Within HSE06, Sc2SiGeO7 in Imma (remark: doubtful: it includes the strain energy of another functional's geometry) is found to have an excess enthalpy over a mechanical mixture of Fd-3m Sc2Si2O7 and Fd-3m Sc2Ge2O7 of 2.071 meV per atom. Within HISS, RhPt2Sn4 in C2/m is found to have a DOS within ~0.4 eV of EF of 0.274 states/eV per atom. Within PBEsol, LaInZnTeSe2 in Pm is found to have a polycrystalline longitudinal sound velocity of 2.854 km s⁻¹, a transverse wave speed cT in a polycrystalline solid of 1.652 km s⁻¹ and an elastic Debye temperature θD of 175.2 K. Within PBEsol, ScCo2ZnGe2 in P-3m1 is found to have a DOS within ~0.4 eV of EF of 0.654 states/eV per atom. Within r2SCAN, Cd incorporated on the Fe sublattice in cubic perovskite strontium ferrate(IV) in Pm-3m (1 of 7 replaced) is found to have a unit-cell parameter a of 3.872 Å, a ⟨d⟩ from the doped site to its 6 NNs of 2.145 Å and a ΔV/V (per-atom volumes) of 3.565 %. Within BEEF-vdW, a neutral W vacancy (site 1 of 3) in Ta2W3S9Se in R3m (45-atom cell) is found to have a DOS within ~0.4 eV of EF of 0.383 states/eV per atom. Within HSEsol, the Zr4Zn2S (100) surface in C2/m (8.9 Å thick) is found to have a DOS within ~0.2 eV of EF of 0.816 states/eV per atom. Ta4W3 in Fmmm was studied in WC, where its DOS within ~0.4 eV of EF equals 0.822 states/eV per atom. Re incorporated on the Nb sublattice in fergusonite gadolinium orthoniobate (1 of 4 replaced) was studied in PBEsol, where its cell spin magnetic moment equals 30 Bohr magnetons and its highest spin moment of any atom equals 6.893 Bohr magnetons. The (100) surface of Pd7Cu5 in C2/m (7.2 Å film) was studied in HSE12s, where its calculated band gap equals 0.00 eV. Within rMS-RPBEl, Rh4Co5 in I4/mmm (remark: doubtful: it includes the strain energy of another functional's geometry) is found to have a formation enthalpy of 0.04 eV/atom. Cd12Hg4PS15 in Imm2 was studied in r2SCAN, where its unit-cell parameter a equals 8.263 Å, its unit cell dimension b equals 8.290 Å and its c equals 23.86 Å. Within HSE06, a (001) film of Ir2Rh (about 11 Å thick, with Ag for the outermost Rh) is found to have a calculated band gap of 0.00 eV. A neutral O vacancy (next to 1 Ca, 3 O and 3 Rh) in Ca2Rh3AgO8 in R3m (56-atom cell, from the pure elements) was studied in SevenNet-l3i5 (machine-learned potential), where its formation energy equals 2.81 eV. Ta3NbS8 in R3m was studied in optPBE-vdW, where its volume equals 20.4 Å3/atom. Hg incorporated on the Ga sublattice (13-fold site) in VCo2Ga3 in P4/mmm (1 of 12 replaced) was studied in HSEsol, where its DOS within ~0.4 eV of EF equals 0.298 states/eV per atom. Within TASK, a neutral Cs self-interstitial in CsC2O2 in C2/m (40-site supercell) is found to have a cell spin magnetic moment of 1 Bohr magnetons and a highest spin moment of any atom of 0.091 Bohr magnetons. S incorporated on the Cl sublattice in Rb3LaCl6 in R-3 (1 of 18 replaced) was studied in HSE06, where its unit-cell parameter a equals 8.261 Å, its c equals 20.00 Å, its avg. dopant–NN distance equals 2.884 Å and its ΔV/V (per-atom volumes) equals 0.633 %. A neutral Pb vacancy defect (site 3 of 5) in ordered PbSe0.375Te0.625 in P2/m (32-site supercell, all Δμ = 0 relative to the elemental phases) was studied in PET-OMAD-S (machine-learned potential), where its formation energy equals 1.48 eV. FeCu8 in I4/mmm was studied in HSE12 (remark: not the ground state), where its calculated band gap equals 0.00 eV. A neutral Ta vacancy defect in Ta2Nb in I4/mmm (27-atom host supercell, Nb-rich regime) was studied in HSE06 (remark: doubtful: it includes the strain energy of another functional's geometry), where its formation energy equals 3.18 eV. Within PBEsol, kutnahorite (CaMnC2O6) is found to have a highest spin moment of any atom of 4.481 Bohr magnetons. Within LDA, Zn incorporated on the Al sublattice in Ir7Al in Fm-3m (1 of 4 replaced) (remark: doubtful: it includes the strain energy of another functional's geometry) is found to have an energy of substitution of 1.55 eV. MgTiPt6 in P4/mmm was studied in r2SCAN, where its unit-cell parameter a equals 3.926 Å and its c equals 7.818 Å. Within PBEsol, a neutral Zr vacancy (13-fold site) in Zr4PdAg in P4/mmm (24-atom cell, from the pure elements) is found to have a formation energy of 3.10 eV. Within PBEsol, Zr2MnRh in P4/mmm is found to have a volume of 16.3 Å3/atom. Within HSE06, a neutral Bi vacancy in Sc6RuBi2 in P-62m (27-atom cell) is found to have a DOS within ~0.4 eV of EF of 0.677 states/eV per atom. Within AM05, neutral H at an interstitial site in NaBe4As3 in P4/mmm (64-site supercell) is found to have a calculated E_gap (HOMO-LUMO) of 0.000 eV. Within r2SCAN, the Mg3Y3PtPd2 (10-10) surface in P-62m (19.0 Å thick) is found to have a vacuum work function of 3.12 eV. Nb substituting for Zr in HfZrAg2 in P4mm (10% Nb) was studied in AM05, where its DOS within ~0.4 eV of EF equals 0.535 states/eV per atom. the LaPd4In2 (101) surface in I4/mmm (13.1 Å thick) was studied in optB86b-vdW, where its vacuum work function equals 4.60 eV. Within r2SCAN, the Sc2IrCoGa4 (010) surface in Amm2 (10.2 Å thick) is found to have an avg. NN distance rNN of 2.510 Å, a separation of the film's two opposite outermost atomic planes of 8.328 Å and a shortest nearest-neighbor distance of 2.381 Å.